First-principles data

[r2SCAN meta-GGA] ordered CaTe0.8S0.2 in Immm (remark: without LO-TO splitting): highest zone-center phonon frequency = 242 cm⁻¹
[PBEsol+U] ferrous pseudobrookite (Ti2FeO5) (remark: without LO-TO splitting): highest zone-center phonon frequency = 751 cm⁻¹
[r2SCAN+rVV10] Ba2GeS4 in Pnma (remark: without LO-TO splitting): highest zone-center phonon frequency = 430 cm⁻¹
[HSE06 hybrid DFT] zinc nickel oxide ZnNi9O10 in P-1 (remark: without LO-TO splitting): highest zone-center phonon frequency = 555 cm⁻¹